Simulation summary

the reaction cyclo[C(CH(CH2)(CH3))CHCC(CH3)(O)CHCH]* → cyclo[C(CH(CH2)2)CHCC(CH3)(O)CHCH]* + H* on Ru(10-15) was studied in optB88-vdW//rev-vdW-DF2 (remark: the same calculation in rev-vdW-DF2 missed its lab check), where its forward activation barrier from the adsorbed reactant equals 0.91 eV.
the reaction CCHCHCHCCHO* → CCHCHCHC* + HCO* on Ir(211) was studied in RPBE//rev-vdW-DF2, where its forward activation barrier from the adsorbed reactant equals 0.17 eV.
Within RPBE//rev-vdW-DF2, the reaction C2H5* → CH3CH* + H* on Mo(111) is found to have a forward activation barrier from the adsorbed reactant of 0.70 eV.
SiF3CH3* → SiF2CH3* + F* on the Si-terminated NiSi2(111) surface was studied in r2SCAN+rVV10//rev-vdW-DF2 (remark: the same calculation in rev-vdW-DF2 missed its lab check), where its forward activation barrier from the adsorbed reactant equals 1.29 eV and its ETS − E(gas-phase reactant) equals 0.99 eV.